Simulation summary

compound; case; functional; remark; result
amorphous indium gallium zinc oxide with an atomic ratio of In:Ga:Zn = 2:1:1; "O atom (bonded to 2 In and 1 Zn; 3.25 Å from the defect) at interstitial H (charge -1; as a hydroxyl; nearest metals Zn at 2.4 Å, Zn at 2.4 Å, Ga at 2.8 Å, In at 2.9 Å and Ga at 3.0 Å)"; r2SCAN meta-GGA; "such values missed their lab check; a learned potential made the glass; it may ionize in a larger cell; metals trap two of the electrons, and in HSE06 such forms are almost never as stable as charge +1"; "NQCC C_Q for ¹⁷O 4.93 MHz; quadrupolar asymmetry 0.35"
amorphous-phase InGaZnO₄; "O atom (neighbours Zn at 1.88 Å (which has 4 O), Zn at 2.02 Å (4 O), Zn at 2.03 Å (4 O), In at 2.31 Å (4 O); 2.54 Å from the defect) at an O vacancy holding one H (charge -1; as H on metal; the missing O was bonded to 2 In, 1 Ga and 1 Zn; nearest metals In at 1.8 Å, Zn at 1.9 Å, Ga at 2.3 Å, In at 2.6 Å and Zn at 3.0 Å)"; HSE06 on r²SCAN geometries; "such values missed their lab check; a learned potential made the glass; it may ionize in a larger cell; metals trap two of the electrons, and in HSE06 such forms are almost never as stable as charge +1"; "NQCC C_Q for ¹⁷O 3.15 MHz; quadrupolar asymmetry 0.84"
amorphous ternary oxide containing gallium and zinc in a mole ratio of 5 to 1; "O atom (bonded to 3 Ga; 3.07 Å from the defect) at an O vacancy (charge +2; the missing O was bonded to 2 Ga and 1 Zn; nearest metals Ga at 1.6 Å, Ga at 2.4 Å, Zn at 2.8 Å, Ga at 3.4 Å and Ga at 3.6 Å)"; r2SCAN meta-GGA; "such values missed their lab check; a learned potential made the glass"; "NQCC C_Q for ¹⁷O 4.44 MHz; quadrupolar asymmetry 0.27"
amorphous indium gallium zinc oxide with an atomic ratio of In:Ga:Zn = 1:1:2; "O atom (bonded to 2 In and 2 Zn; 2.84 Å from the defect) at interstitial H (charge -1; as a hydroxyl; nearest metals Zn at 2.5 Å, Zn at 2.5 Å, Zn at 2.7 Å, Ga at 2.8 Å and In at 3.1 Å)"; HSE06 on r²SCAN geometries; "such values missed their lab check; a learned potential made the glass; it may ionize in a larger cell; metals trap two of the electrons, and in HSE06 such forms are almost never as stable as charge +1; includes a lasting rearrangement of the glass; the sign means little, as η is near 1"; NQCC C_Q for ¹⁷O -1.82 MHz
amorphous indium gallium zinc oxide with an atomic ratio of In:Ga:Zn = 1:4:1; "O atom (bonded to 1 In and 2 Ga; to 2 In and 2 Ga without the defect; 2.61 Å from the defect) at an O vacancy (charge 0; the missing O was bonded to 3 Ga; nearest metals Ga at 2.2 Å, Ga at 2.3 Å, Ga at 2.3 Å, Zn at 2.8 Å and Ga at 3.1 Å)"; HSE06 on r²SCAN geometries; "such values missed their lab check; a learned potential made the glass; includes a lasting rearrangement of the glass"; NQCC C_Q for ¹⁷O 3.92 MHz
amorphous In-Ga oxide (In:Ga = 1:5); "O atom (bonded to 3 Ga; 3.87 Å from the defect) at interstitial H (charge +1; as a hydroxyl; nearest metals Ga at 2.5 Å, Ga at 2.6 Å, In at 2.7 Å, Ga at 3.2 Å and Ga at 3.4 Å)"; HSE06 on r²SCAN geometries; "such values missed their lab check; a learned potential made the glass; includes a lasting rearrangement of the glass"; NQCC C_Q for ¹⁷O 6.59 MHz
amorphous ternary oxide containing gallium and zinc in a mole ratio of 1 to 1; "O atom (bonded to 1 Ga and 2 Zn; 3.77 Å from the defect) at interstitial H (charge -1; as H on metal; nearest metals Zn at 1.6 Å, Zn at 2.0 Å, Zn at 3.2 Å, Ga at 3.2 Å and Zn at 3.5 Å)"; HSE06 on r²SCAN geometries; "such values missed their lab check; a learned potential made the glass; usually not the lowest form at this charge"; NQCC C_Q for ¹⁷O 4.34 MHz
amorphous ternary oxide containing indium and gallium in a mole ratio of 1 to 2; "O atom (bonded to 3 In and 1 Ga; 3.09 Å from the defect) at an O vacancy (charge 0; the missing O was bonded to 1 In and 2 Ga; nearest metals Ga at 1.7 Å, In at 1.8 Å, Ga at 2.4 Å, Ga at 3.4 Å and Ga at 3.4 Å)"; r2SCAN meta-GGA; "such values missed their lab check; a learned potential made the glass; it may ionize in a larger cell"; "NQCC C_Q for ¹⁷O -2.84 MHz; quadrupolar asymmetry 0.45"
amorphous indium gallium zinc oxide with an atomic ratio of In:Ga:Zn = 2:3:1; O atom (bonded to 2 In and 2 Ga at 1.86 to 2.23 Å), pristine, quenched model 4; HSE06 on r²SCAN geometries; "such values missed their lab check; a learned potential made the glass; the sign means little, as η is near 1"; NQCC C_Q for ¹⁷O 2.53 MHz
amorphous indium gallium zinc oxide with an atomic ratio of In:Ga:Zn = 1:1:4; O atom (bonded to 1 Ga and 3 Zn at 1.82 to 2.08 Å), pristine, quenched model 5; HSE06 on r²SCAN geometries; "such values missed their lab check; a learned potential made the glass"; NQCC C_Q for ¹⁷O -2.63 MHz
amorphous ternary oxide containing gallium and zinc in a mole ratio of 2 to 1; O atom (bonded to 2 Ga and 2 Zn at 1.93 to 2.01 Å), pristine, quenched model 4; HSE06 on r²SCAN geometries; "such values missed their lab check; a learned potential made the glass"; NQCC C_Q for ¹⁷O 2.68 MHz
amorphous indium gallium zinc oxide with an atomic ratio of In:Ga:Zn = 3:1:2; "O atom (bonded to 3 In and 1 Zn; 3.80 Å from the defect) at an O vacancy with one H 3.6 Å away (charge -1; as H on metal; the missing O was bonded to 3 In and 1 Ga; the metals nearest to the vacant site are Zn at 1.5 Å, Ga at 1.6 Å, In at 2.5 Å, Zn at 2.8 Å and Zn at 3.5 Å)"; LAK on r²SCAN geometries; "such values missed their lab check; a learned potential made the glass; it may ionize in a larger cell; metals trap two of the electrons, and in HSE06 such forms are almost never as stable as charge +1"; NQCC C_Q for ¹⁷O -0.88 MHz